DFT results

initially bare monoclinic HfO2(-111), after adding 10.7 HCl per nm², one impact of a neutral 25 eV Ar atom, normal incidence, impact line 1.65 Å from a Cl atom 1.4 Å below the top and 0.67 Å from a H atom 4.0 Å below the top, slab at 0 K, at peak force on the projectile by r2SCAN+rVV10 on r2SCAN geometries (remark: not checked against measurements; one trajectory, not a mean) -> system potential energy measured from that of the unperturbed target and the free projectile 9.70 eV
CH₃-terminated Si(111), one impact of a neutral 25 eV Ar atom, incident along the normal, on a line that passes 1.03 Å from H 2.3 Å above the top and 1.30 Å from H 2.3 Å above the top, slab at 0 K, at the moment of the greatest force on the projectile by RPBE on r2SCAN geometries (remark: not checked against measurements; one trajectory, not a mean) -> system potential energy measured from that of the unperturbed target and the free projectile 16.63 eV